wurtzite aluminum nitride, Al self-interstitial, total magnetic moment 1 μB for q = +2 and 0 μB for q = +1
functional: HISS
remark: one charge is never the lowest (negative U); such values missed their lab check
free-to-bound emission linewidth at 0 K (electron capture in charge state +2): 0.46 eV
free-to-bound emission linewidth at 0 K (hole capture in charge state +1): 0.51 eV

BN (F-43m), Mg on B's site, net spin 1 μB at charge 0 and 0 μB at charge -1
functional: DFT-r2SCAN
remark: depends on the cell's size; such values missed their lab check
free-to-bound emission linewidth at 0 K (electron capture in charge state 0): 0.47 eV

α-quartz SiO2 (P3221), Al on Si's site next to Sn on Si's site, net spin 1 μB at charge 0 and 0 μB at charge -1
functional: DFT-HSE06
remark: the pair isn't bound at some charges; such values missed their lab check
free-to-bound emission linewidth at 0 K (electron capture in charge state 0): 0.65 eV

monoclinic zirconium oxide (#14), Pb-on-Zr substitution, total magnetic moment 0 μB for q = 0 and 1 μB for q = -1
functional: HISS
remark: one charge is never the lowest (negative U); the host also self-traps holes; such values missed their lab check
free-to-bound emission linewidth at 0 K (hole capture in charge state -1): 0.62 eV